{"formula": "interstitial S in the subsurface of Si-terminated NiSi2(111)", "case": "2.0 S atoms/nm², most stable site up to 2.58 Å deep", "xc": "rev-vdW-DF2", "remark": "a host atom moved far off its site; metastable, as a structure with a displaced host atom lies lower", "max. host atom displacement [Å]": 1.45, "host-lattice distortion energy E_dist [eV]": 3.47}
{"formula": "N2H4 adsorbed at Rh(111) with 2.5 nm⁻² of pre-adsorbed Me-amd", "case": "1.57 nm² cell, Me-amd: N,N'-dimethylacetamidinate", "xc": "RPBE//rev-vdW-DF2", "remark": "the same calculation in rev-vdW-DF2 missed its lab check on clean surfaces", "energy of adsorption (negative = exothermic) [eV]": -0.15}
{"formula": "reaction Ru(acac)2(CO)2* → Ru(acac)2(CO)* + CO* on Al-terminated RuAl(100) precovered with 14.9 Al per nm²", "case": "1.61 nm² cell, acac: acetylacetonate", "xc": "rev-vdW-DF2", "remark": "the layer is metastable", "breaking Ru-C bond distance at the TS [Å]": 3.04, "TS imaginary mode frequency with a frozen slab (absolute value) [cm⁻¹]": 101, "net QTAIM charge on the adsorbate in the transition state [e]": -3.08, "ΔE_ZPE‡ for the forward reaction [eV]": -0.02}
{"formula": "amorphous In-Ga-Zn-O (In:Ga:Zn = 4:1:1)", "case": "O atom (bonded to 2 In and 1 Zn; 3.49 Å from the defect) at interstitial H (charge -1; as H on metal; nearest metals In at 1.8 Å, Zn at 2.0 Å, In at 2.6 Å, Ga at 3.0 Å and Ga at 3.2 Å)", "xc": "HSE06 on r²SCAN geometries", "remark": "such values missed their lab check; a learned potential made the glass; usually not the lowest form at this charge", "oxygen-17 quadrupolar coupling C_Q [MHz]": 5.82}
{"formula": "gas-phase reaction Lu(OMe)3 → LuH(OMe)2 + HCHO", "xc": "PBE0-D3(BJ)", "remark": "not checked against measurements; the saddle lies below the separated products", "ΔS‡ (298 K, 1 bar), one step [J/(mol K)]": 1}
{"formula": "monoclinic zirconia", "case": "substitutional niobium on the zirconium site neighboring hydrogen at an interstitial site (Nb(Zr)–H(i)), charge +1, spin 1/2, about C1 symmetry, nucleus: Nb with 7 O at 2.05 to 2.21 Å and 1 H at 2.34 Å, part of the defect and with the most spin", "xc": "DD-PBE0 on HSE06 geometries", "remark": "transition-metal guests' couplings missed their lab check; the orbital term is left out, and may be large", "anisotropic hyperfine constant b of ⁹³Nb (A∥ = a + 2b) [MHz]": -101}
{"formula": "Pt_Si associated with H near the HfO2/SiO2/Si0.75Ge0.25(001) interface, Si0.75Ge0.25 strained to Si", "case": "3.1 Å into the Si0.75Ge0.25 from interface 1, the upper (001) face of Si0.75Ge0.25 against SiO2", "xc": "HSE", "remark": "one site in one model", "net spin moment of the cell at charge -2 [μ_B]": 1, "Hirshfeld spin population of the most spin-polarized atom, Pt, charge state -2 [μ_B]": 0.24}
{"formula": "Ta5N6", "sg": "P63/mcm", "case": "substitutional antimony on the nitrogen site (Sb(N))", "xc": "r²SCAN", "Bader charge on Sb [e]": 0.24, "local magnetic moment on Sb [μ_B]": 0, "relaxation volume [Å^3]": 13.6, "shortest Sb-N interatomic distance [Å]": 2.40, "shortest Sb-Ta interatomic distance [Å]": 2.64}
{"formula": "Si dangling bond with three N back-bonds where Sb replaces the Si, near the Si3N4/GaN interface on the polar faces", "case": "5.1 Å into the amorphous Si3N4 from interface 2, the N face, (000-1), of GaN against Si3N4", "xc": "HSE", "remark": "one site in one model; this method missed its lab check", "thermodynamic charge-state transition energy (0/-1) from the valence band top of GaN [eV]": 2.62}
{"formula": "amorphous Ga-Zn oxide (Ga:Zn = 5:1)", "case": "Ga atom (bonded to 4 O; 3.97 Å from the defect) at an O vacancy (charge +2; the missing O was bonded to 2 Ga and 1 Zn; nearest metals Zn at 2.1 Å, Ga at 2.4 Å, Ga at 2.6 Å, Ga at 2.9 Å and Ga at 3.2 Å)", "xc": "r²SCAN", "remark": "such values missed their lab check; a learned potential made the glass", "⁷¹Ga quadrupolar coupling constant C_Q [MHz]": -21.4, "EFG asymmetry parameter η": 0.46}
{"formula": "hydroxylated monoclinic HfO2(-111), with 2.3 terminal OH and 2.3 bridging OH per nm²", "case": "Br atom (bonded to Si) of intact adsorbed SiBr4, coverage 0.76 per nm²", "xc": "PBEsol ΔSCF on r²SCAN+rVV10 geometries", "remark": "its lab check passed, but had no case like this; partly dissociated, with a bond stretched by over 18%; at best metastable, as a reacted form is lower", "Br 3d5/2 BE (vs. E_vac of the adsorbate-free surface, one-point calibration to experiment) [eV]": 73.86}
{"formula": "regular O atom near the interface of Al2O3 on cation-terminated In0.5Ga0.5As(001)", "case": "1.2 Å into the amorphous Al2O3 from interface 1, the upper cation-terminated (001) face of In0.5Ga0.5As against Al2O3, total charge +1, reaction: H in a bond of the channel → H on the interface's O", "xc": "HSE06 + transition-state theory with a kT/h prefactor", "remark": "one path at one site in one model; the bonds that change differ from those named; not checked against measurements", "base-10 logarithm of the zero-point-corrected forward rate in s⁻¹ at 125 °C": -1.6, "base-10 logarithm of the zero-point-corrected forward rate in s⁻¹ at 400 °C": 4.6, "zero-point-corrected log10 of the reverse reaction rate in s⁻¹ at 125 °C": -6.4, "zero-point-corrected log10 of the reverse reaction rate in s⁻¹ at 400 °C": 1.7}